DFT results

Within Boltzmann equation in PET-OMat, on a structure that the potential relaxed and DFT didn't, Gd$_{2}$H$_{4}$S (R$\bar{3}$m) (temperature: 300) is found to have a mean width of the phonons, as a share of their frequency, at 300 K by the Boltzmann equation in a learned potential of 1.33 %, a share of the lattice thermal conductivity that is tunnelling between modes at 300 K by the Boltzmann equation in a learned potential of 0.63 %, a share of the heat-carrying phonons' scattering that is by four-phonon collisions at 300 K by the Boltzmann equation in a learned potential of 5.1 % and a free path beyond which half of the heat is carried at 300 K by the Boltzmann equation in a learned potential of 43.1 nm. Within Boltzmann equation in PET-MAD, on a structure that the potential relaxed and DFT didn't, Sc$_{3}$AsTe$_{3}$ (I4$_{1}$32) (temperature: 300) is found to have a mean width of the phonons, as a share of their frequency, at 300 K by the Boltzmann equation in a learned potential of 1.26 %, a share of the heat-carrying phonons' scattering that is by four-phonon collisions at 300 K by the Boltzmann equation in a learned potential of 5.2 % and a free path beyond which half of the heat is carried at 300 K by the Boltzmann equation in a learned potential of 27.9 nm.